When Si3Ge5 (P-43m) (-0.5% (001) biaxial strain) is calculated with LDA, the volume per atom is 20.7 Å³ per atom.

When BiSbTe3 (R3m) (ε_[11-20] = -1.5%, uniaxial) is calculated with SevenNet-0+D3(BJ) (machine-learned potential), the volume per atom is 32.3 Å³ per atom.